{"formula": "ZrCuAl", "sg": "P31m", "case": "neutral Cu on the Al site, 27-atom cell", "xc": "DFT (r2SCAN)", "DOS near E_F (about ±0.4 eV) [states/eV per atom]": 0.508}
{"formula": "Ta3NbMn2", "sg": "P4/mmm", "case": "(101) surface, 11.7 Å film", "xc": "hybrid DFT (HSE06)", "DOS near E_F (about ±0.2 eV) [states/eV per atom]": 0.553}
{"formula": "ZrTi2TaGe2", "sg": "P4mm", "case": "Mn on the Ti site, 1 in 8", "xc": "DFT-PBEsol", "DOS near E_F (about ±0.4 eV) [states/eV per atom]": 0.611, "spin polarization near E_F [%]": -0.04, "total spin magnetic moment of the cell [μB]": 0.473, "largest on-site spin moment [μB]": 0.281}
{"formula": "Pd6Ge2As", "sg": "P-62m", "case": "(10-10) facet, 5.9 Å film", "xc": "PET-OMat-S (machine-learned potential)", "surface energy σ [J/m^2]": 1.2}
{"formula": "Cs2LiDyBr6", "sg": "P4/mmm", "xc": "DFT-PBEsol", "formation energy from the elements [eV per atom]": -1.9}
{"formula": "MnAsSe4", "case": "neutral Mn monovacancy in a sheet, 36-atom cell, from the pure elements", "xc": "DFT-PBEsol", "E_f [eV]": 3.8}
{"formula": "PdAu3", "sg": "P63/mmc", "xc": "hybrid DFT (HSE06)", "calculated E_g [eV]": 0.0}
{"formula": "ZrNbCu2Si4", "sg": "P4mm", "xc": "hybrid DFT (HSE06)", "DOS near E_F (about ±0.4 eV) [states/eV per atom]": 0.162}
{"formula": "MnFeB2", "sg": "Amm2", "case": "(010) surface, 4.3 Å film", "xc": "hybrid DFT (HSE06)", "remark": "doubtful: it includes the strain energy of another functional's geometry", "surface energy σ [J/m^2]": 3.0}
{"formula": "GaAlBAs2P", "sg": "C2", "xc": "TPSSh", "remark": "doubtful: it includes the strain energy of another functional's geometry", "alloy formation enthalpy from the Imm2 parent compounds GaAlBP3 and GaAlBAs3 [meV atom⁻¹]": 10.04}
{"formula": "SmTiGe", "sg": "I4/mmm", "case": "(100) surface, 4.0 Å film", "xc": "DFT-PBEsol", "workfunction [eV]": 3.0}
{"formula": "CdZn2Se2Te", "sg": "Cm", "case": "Cl on the Se site (next to 4 Zn), 1 in 12", "xc": "DFT (LDA)", "remark": "doubtful: it includes the strain energy of another functional's geometry", "substitution energy [eV]": 0.9}